Computed values

At the r2SCAN meta-GGA level, Er on Ce's site in ceria (CeO2) in Fm-3m shows a N_unpaired (excluding 4f, q = +2) of 1, a N_unpaired (excluding 4f, q = +1) of 0.0 and a N_unpaired (excluding 4f, q = -1) of 0.0.